[transition-state theory on rev-vdW-DF2//r²SCAN+rVV10] hydrogen-passivated (2×1) reconstruction of the germanium (001) surface, outside the reaction site, reaction GeH3* + H* → GeH2* + H2(g) (elimination from an adsorbed fragment; the group's H leaves with the other site's H) at the two atoms of one dimer (Ge-GeH3 and Ge-H), in-plane supercell area 2.56 nm² (remark: not checked against measurements; a lower path may exist; may be too high, as the path was followed without spin): log10 of the rate constant of crossing the barrier in s⁻¹ (300 °C) = -0.2, log10 of the rate constant of crossing the barrier in s⁻¹ (400 °C) = 1.9, log10 of the rate constant of crossing the barrier in s⁻¹ (500 °C) = 3.6
[transition-state theory on rev-vdW-DF2//r²SCAN+rVV10] otherwise Cl-covered Si(001)-2×1, reaction SbH3(g) → SbH2* + H* (dissociative adsorption) at the two atoms of one dimer (bare Si and bare Si), 2.36 nm² cell (remark: r2SCAN+rVV10 missed its lab check on barriers): log10 of the rate constant of crossing the barrier in s⁻¹ (from the adsorbed state, 400 °C) = 10.1, log10 of the rate constant of crossing the barrier in s⁻¹ (from the adsorbed state, 600 °C) = 10.7, log10 of the rate constant of crossing the barrier in s⁻¹ (from the adsorbed state, 800 °C) = 11.1, log10 of the rate constant of crossing the barrier in s⁻¹ (from the adsorbed state, 1000 °C) = 11.4